DFT results

Within HSE06 (partly with r2SCAN force constants) + T-matrix and Boltzmann transport, a Li substitutional (Li<sub>Ge</sub>) in Ge (germanium) (charge -1, 2 unpaired electrons, no free-carrier scattering, 1e20 defects/cm³, 300 K, relaxation-time approximation) (remark: the same calculation in r2SCAN missed its lab check on dopants that give free carriers; leaves out scattering by the defect's spin or reorientation; rough, as its electronic state depends on the k-points; rough, as an atom is too loosely held to be harmonic) is found to have a vibrational frequency below which modes carry 50% of the phonon heat flux of 0.85 THz and a mean free path below which phonons carry 50% of the heat of 530 nm. Cr substituting for Si (Cr<sub>Si</sub>) in 3C-carborundum [F-43m, #216] (neutral, 2 unpaired electrons, 1e20 defects/cm³, 300 K, relaxation-time approximation) was studied in r2SCAN + T-matrix and Boltzmann transport (remark: this method missed its lab check; leaves out scattering by the defect's spin or reorientation; may not be converged in the phonon mesh), where its vibrational frequency below which modes carry 50% of the phonon heat flux equals 3.1 THz and its mean free path below which phonons carry 50% of the heat equals 1100 nm. Within r2SCAN + T-matrix and Boltzmann transport, O at an interstitial site (O<sub>i</sub>) in AlN (aluminium nitride) (neutral, 1e20 defects/cm³, 300 K, relaxation-time approximation) (remark: this method missed its lab check) is found to have a vibrational frequency below which modes carry 50% of the phonon heat flux of 3.6 THz and a mean free path below which phonons carry 50% of the heat of 490 nm. Within PBEsol (partly with r2SCAN force constants) + T-matrix and Boltzmann transport, a Cl substitutional (Cl<sub>C</sub>) in diamond (carbon) (charge -1, 2 unpaired electrons, no free-carrier scattering, 1e20 defects/cm³, 300 K, relaxation-time approximation) (remark: the same calculation in r2SCAN missed its lab check on dopants that give free carriers; leaves out scattering by the defect's spin or reorientation; from a small supercell, whose images affect the defect strongly; the force constants are rough) is found to have a vibrational frequency below which modes carry 50% of the phonon heat flux of 4.6 THz and a mean free path below which phonons carry 50% of the heat of 2100 nm. As substituting for In (As<sub>In</sub>) in InN (indium mononitride) (charge +2, no free-carrier scattering, 1e20 defects/cm³, 300 K, relaxation-time approximation) was studied in PBEsol (partly with r2SCAN force constants) + T-matrix and Boltzmann transport (remark: the same calculation in r2SCAN missed its lab check on dopants that give free carriers; the defect's scattering is probably a little low; the host's gap nearly or wholly closes in this functional), where its vibrational frequency below which modes carry 50% of the phonon heat flux equals 1.6 THz and its mean free path below which phonons carry 50% of the heat equals 430 nm. Within r2SCAN + T-matrix and Boltzmann transport, Nb substituting for Ge (Nb<sub>Ge</sub>) in zinc-blende Ge<sub>0.5</sub>Si<sub>0.5</sub> (ordered model, charge +1, Nb relaxed off the site, no free-carrier scattering, 1e20 defects/cm³, 300 K, relaxation-time approximation) (remark: this method missed its lab check on dopants that give free carriers; the real, disordered material conducts heat much less well) is found to have a vibrational frequency below which modes carry 50% of the phonon heat flux of 1.4 THz and a mean free path below which phonons carry 50% of the heat of 760 nm. Within PBEsol (partly with r2SCAN force constants) + T-matrix and Boltzmann transport, erbium replacing indium in indium gallium zinc oxide (ZnInGaO$_4$) [R3m] (ordered model, neutral, 1e20 defects/cm³, 300 K, relaxation-time approximation) (remark: the same calculation in r2SCAN missed its lab check; the real, disordered material conducts heat much less well) is found to have a vibrational frequency below which modes carry 50% of the phonon heat flux of 1.5 THz and a mean free path below which phonons carry 50% of the heat of 210 nm. Within HSE06 (partly with r2SCAN force constants) + T-matrix and Boltzmann transport, Sn substituting for Al (Sn<sub>Al</sub>) in alpha-aluminum(III) oxide [R-3c, #167] (charge +1, no free-carrier scattering, 1e20 defects/cm³, 300 K, relaxation-time approximation) (remark: the same calculation in r2SCAN missed its lab check on dopants that give free carriers; the defect's scattering is probably a little low) is found to have a vibrational frequency below which modes carry 50% of the phonon heat flux of 4.2 THz and a mean free path below which phonons carry 50% of the heat of 39 nm. A vacancy on the N sublattice of GaN (gallium mononitride) (charge +3, no free-carrier scattering, 1e20 defects/cm³, 300 K, relaxation-time approximation) was studied in r2SCAN + T-matrix and Boltzmann transport (remark: this method missed its lab check on dopants that give free carriers; the defect's scattering is probably a little low; a lower structure may have been missed; this charge state may not be the stable one), where its vibrational frequency below which modes carry 50% of the phonon heat flux equals 1.9 THz and its mean free path below which phonons carry 50% of the heat equals 700 nm. N substituting for O (N<sub>O</sub>) in rutile tin(IV) oxide [P4<sub>2</sub>/mnm, #136] (charge -1, no free-carrier scattering, 1e20 defects/cm³, 300 K, relaxation-time approximation) was studied in PBEsol (partly with r2SCAN force constants) + T-matrix and Boltzmann transport (remark: the same calculation in r2SCAN missed its lab check on dopants that give free carriers; the defect's scattering is probably a little low), where its vibrational frequency below which modes carry 50% of the phonon heat flux equals 2.9 THz and its mean free path below which phonons carry 50% of the heat equals 66 nm. Within r2SCAN + T-matrix and Boltzmann transport, C on N's site in β-Si3N4 [P63/m] (2c (on the threefold axis) N site, neutral, 1 unpaired electron, 1e20 defects/cm³, 300 K, relaxation-time approximation) (remark: this method missed its lab check; leaves out scattering by the defect's spin or reorientation; this method makes the pure crystal's conductivity far too high) is found to have a vibrational frequency below which modes carry 50% of the phonon heat flux of 4.6 THz and a mean free path below which phonons carry 50% of the heat of 280 nm. Within PBEsol (partly with r2SCAN force constants) + T-matrix and Boltzmann transport, C substituting for Be (C<sub>Be</sub>) in wurtzite beryllium monoxide [P6<sub>3</sub>mc, #186] (charge -4, C relaxed off the site, like an interstitial beside a vacancy, no free-carrier scattering, 1e20 defects/cm³, 300 K, relaxation-time approximation) (remark: the same calculation in r2SCAN missed its lab check on dopants that give free carriers; the defect's scattering is probably a little low) is found to have a vibrational frequency below which modes carry 50% of the phonon heat flux of 6.9 THz and a mean free path below which phonons carry 50% of the heat of 29 nm. Within PBEsol (partly with r2SCAN force constants) + T-matrix and Boltzmann transport, Cl substituting for As (Cl<sub>As</sub>) in GaAs (gallium monoarsenide) (charge +2, no free-carrier scattering, 1e20 defects/cm³, 300 K, relaxation-time approximation) (remark: the same calculation in r2SCAN missed its lab check on dopants that give free carriers; the defect's scattering is probably a little low) is found to have a vibrational frequency below which modes carry 50% of the phonon heat flux of 1.2 THz and a mean free path below which phonons carry 50% of the heat of 200 nm. Within r2SCAN + T-matrix and Boltzmann transport, As substituting for Ga (As<sub>Ga</sub>) in beta-gallium sesquioxide [C2/m, #12] (octahedral Ga site, charge +2, no free-carrier scattering, 1e20 defects/cm³, 300 K, relaxation-time approximation) (remark: this method missed its lab check on dopants that give free carriers; the defect's scattering is probably a little low) is found to have a vibrational frequency below which modes carry 50% of the phonon heat flux of 2.2 THz and a mean free path below which phonons carry 50% of the heat of 85 nm. As on Ga's site in zinc-blende GaP [F-43m] (neutral, 1e20 defects/cm³, 300 K, relaxation-time approximation) was studied in HSE06 (partly with r2SCAN force constants) + T-matrix and Boltzmann transport (remark: the same calculation in r2SCAN missed its lab check; from a small supercell, whose images affect the defect strongly; the force constants are rough), where its vibrational frequency below which modes carry 50% of the phonon heat flux equals 2.3 THz and its mean free path below which phonons carry 50% of the heat equals 110 nm. Boron replacing zinc in wurtzite zinc oxide [P6$_{3}$mc] (charge +1, no free-carrier scattering, 1e20 defects/cm³, 300 K, relaxation-time approximation) was studied in PBEsol (partly with r2SCAN force constants) + T-matrix and Boltzmann transport (remark: the same calculation in r2SCAN missed its lab check on dopants that give free carriers; the defect's scattering is probably a little low), where its vibrational frequency below which modes carry 50% of the phonon heat flux equals 1.8 THz and its mean free path below which phonons carry 50% of the heat equals 140 nm.